compound & space group & system & theory & remark & result \\
\hline
WSi & P2$_1$3 & - & r2SCAN & - & unit-cell parameter a 4.863 Å; volumetric mass density 12.24 g/cm3; mean nearest-neighbour (NN) spacing 2.433 Å \\
Ti$_4$RuFe$_3$ & I4/mmm & biaxially strained by -2.25% in the (001) plane, cell otherwise fixed & BLYP & - & average DOS within approximately ±0.4 eV of the Fermi level 0.487 states/eV per atom \\
Ag$_2$SnTe$_3$ & Cmc2$_1$ & - & PBEsol & - & formation energy -0.07 eV per atom \\
urea phase IV (CH$_4$N$_2$O) & - & 1 GPa & LDA & - & computed direct gap E$_g$,dir 5.278 eV \\
Rb$_2$LaBiS$_4$ & P2/m & 2 GPa & SevenNet-l3i5 (machine-learned potential) & - & mean atomic volume 28.8 A^3/atom \\
Sr2YScAg4Zn4 & C2/m & - & HISS & - & mean atomic volume 23.6 A^3/atom \\
Hf2Zr4RuSn2 & Amm2 & - & rVV10 & doubtful: it includes the strain energy of another functional's geometry & formation energy -0.35 eV per atom \\
HgCd$_2$S$_2$Te & P3m1 & - & Stillinger-Weber (force field) & - & mean atomic volume 27.6 A^3/atom \\